Simulation summary

Task: estimate the DFT (r2SCAN) result for Bi1 F6 Rh1 in R$\bar{3}$ (remark: without LO-TO splitting).
Answer: top zone-centre optical mode 561 1/cm

Q: What does hybrid DFT (HSE06) give for La2 Mg1 N1 Pt1 in P4/mmm (remark: without LO-TO splitting)?
A: The top zone-centre optical mode is 615 1/cm.